DFT results

corundum (Al2O3) by DFT-r2SCAN => Fröhlich coupling constant α_h 5.8, dimensionless Fröhlich coupling strength for conduction electrons 1.6
stannite Cu2HgGeS4 [I-42m] by DFT-r2SCAN => Fröhlich coupling constant α_h 0.62, dimensionless Fröhlich coupling strength for conduction electrons 0.23